DFT results

Within r²SCAN+rVV10, the reaction P=O + H2 → P(H)-OH of one molecule with one P=O bond in BPSG oxide with atomic ratios B/Si = 3/14 and P/Si = 2/14 (simulation cell Si₂₈B₆P₄O₇₅) (at one 1.45 Å bond picked for a low product, with the attacked P bonded to 4 O, and the double bond's O to 1 P, in the product) (remark: the glass is a bond-switching model) is found to have a Bader effective charge of the P being attacked of 3.55 e, a Bader charge on the O atom of the double bond of -1.37 e, a net atomic charge of the molecule's attacking H from Bader analysis of -0.53 e and a q_Bader(transferred H) of 0.65 e. Within r²SCAN+rVV10, the reaction P-O + H2S → P-SH + H-O of one molecule with one P-O bond in Si₃₂P₄O₇₄ model of phosphosilicate glass with one phosphorus atom per eight silicon atoms (transition state of attack on P bonded to 4 O at one representative 1.55 Å bond, leaving O bonded to 1 P and 1 Si, 152° bond angle at that O) (remark: the glass is a bond-switching model; other bonds change too; the highest of 2 saddles; a higher saddle may lie on the way) is found to have a Bader effective charge of the P being attacked of 3.37 e, a Bader charge on the leaving O atom of -1.52 e, a Bader charge on the S atom of the molecule of -0.34 e and a q_Bader(transferred H) of 0.68 e.